{"formula": "ordered VW0.5Mo0.5", "sg": "Fm-3m", "case": "keeping the Ta2WMo lattice", "xc": "r²SCAN", "N(E) within ~0.2 eV of EF [states/eV per atom]": 1.052, "average band velocity magnitude at EF [10⁵ m/s]": 4.627}
{"formula": "In2SnSTe2", "sg": "P3m1", "xc": "GGA-PBEsol", "N(E) within ~0.2 eV of EF [states/eV per atom]": 0.472}